SrTiO3(110)/Ba2MgWO6(110) heterointerface, coincidence cell 2 / r2SCAN+rVV10 with HSE06 band edges / valence-band edge of the film above that of the substrate: 0.495 eV / conduction-band edge of the film above that of the substrate: -0.458 eV
CaZrO3(010)/t-HfO2(001) heterointerface / r2SCAN+rVV10 with HSE06 band edges / valence-band edge of the film above that of the substrate: 0.165 eV / conduction-band edge of the film above that of the substrate: -0.507 eV
In4Sn3O12(001)/RhF3(0001) heterointerface / r2SCAN+rVV10 with HSE06 band edges / valence-band edge of the film above that of the substrate: -0.862 eV / conduction-band edge of the film above that of the substrate: -1.29 eV
TeO2(101)/cubic GeTe(100) heterointerface / r2SCAN+rVV10 with HSE06 band edges / valence-band edge of the film above that of the substrate: -3.11 eV / conduction-band edge of the film above that of the substrate: 0.730 eV